Calculated properties

At the DFT-PBEsol level, the (211) BiCu2O4 surface (I4_1/a, no. 88) shows a surface energy σ of 0.8 J/m².
According to DD-RSH-CAM with spin-orbit coupling, ZnV2O6 (Cmce) has a computed excess of the smallest direct bandgap over the fundamental bandgap at the DD-RSH-CAM level of 0.01 eV.
According to r2SCAN+rVV10, the (110) surface of K2MgSe2 (Ibam) has a surface energy σ of 0.4 J/m².
According to DFT-r2SCAN, SrNb2O3 (I4/mmm, no. 139) has a mean atomic volume of 15 Å³/atom.
In the lab, CaF2 (Fm-3m) shows a bulk modulus of 81 GPa (fluorite, isothermal, zero pressure). According to DFT-r2SCAN, fluorite calcium difluoride has a compression modulus of 90 GPa.
At the r2SCAN+rVV10 level, the (211) Hf6AgHg surface (Pm-3, no. 200) shows a surface energy σ of 2.1 J/m².
According to DFT-HSE06, Cu2BeGeS4 (I-4) has a computed electronic band gap of 2.2 eV.
According to TASK, rock-salt baria (Fm-3m, no. 225) has a computed difference between the minimum direct gap and the fundamental gap with the TASK functional of 0.00 eV.
At the DFT-r2SCAN level, TaZn2Al (P4/mmm) shows a mean atomic volume of 15 Å³/atom.
According to DD-r2SCANH with spin-orbit coupling, LiZnSnSbO6 (R3, no. 146) has a computed electronic band gap of 5.2 eV.
At the DFT-HSE06 level, CuZn2AlSi2O8 (R3, no. 146) shows a computed electronic band gap of 2.4 eV.
At the DFT-r2SCAN level, gamma-brass Co2Zn11 shows a total magnetic moment per atom of 0.1 μ_B/atom.
According to r2SCAN+D4, LiThBiTe (P-3m1, no. 164) has a formation energy per atom of -1.0 eV per atom.
At the DFT-r2SCAN level, the (001) Ni3SnBi surface (Pnma, no. 62) (remark: on (001), C next to Ni, O to Ni and Sn) shows an E_ads(dissociated CO2, adjacent fragments, r2SCAN) of 0.19 eV.
According to r2SCAN+rVV10, KSr2YPtZn3 (P-6m2) has a mean atomic volume of 32 Å³/atom.
According to DFT-r2SCAN, PrCoGe2 (Cmcm) (remark: 4f moments left out) has a total magnetic moment per atom of 0.0 μ_B/atom.
According to r2SCAN+rVV10, Sn3GeSe4 (Pmc2_1, no. 26) has a formation energy per atom of -0.4 eV per atom.
At the DD-RSH-CAM with spin-orbit coupling level, wurtzite MgSe (P63mc) shows a computed excess of the smallest direct bandgap over the fundamental bandgap at the DD-RSH-CAM level of 0.00 eV.
At the DFT-HSE06 level, Tl3InTiGeO10 (Pmn2_1, no. 31) shows a total magnetic moment per atom of 0.0 μ_B/atom.
According to DFT-r2SCAN, ZrWMn (Imma, no. 74) has a total magnetic moment per atom of 0.0 μ_B/atom.
According to HSE06, on the structure from r2SCAN, Gd2MgZrO6 (P2_1/c, no. 14) has an electronic dielectric constant of 4.04.
According to DFT-r2SCAN, GdHf16Ta(CN2)9N18 (P3m1) has a mean atomic volume of 12 Å³/atom.
At the r2SCAN+rVV10 level, KCa4Hg2TlC16 (C2/m) shows a mean atomic volume of 16 Å³/atom.
At the DFT-PBEsol level, a neutral vacant O site in KBa3Ir2Ta2O12 (Pn-3m, no. 224) (O-rich) shows a formation enthalpy of 4.4 eV.